Rb<sub>2</sub>NaNpBr<sub>6</sub> in No. 14 by r2SCAN+U => mean atoms-in-molecules (AIM) basin volume for Rb 30.0 Å³, mean atoms-in-molecules (AIM) basin volume for Na 9.8 Å³, mean atoms-in-molecules (AIM) basin volume for Np 22.0 Å³, mean atoms-in-molecules (AIM) basin volume for Br 44.2 Å³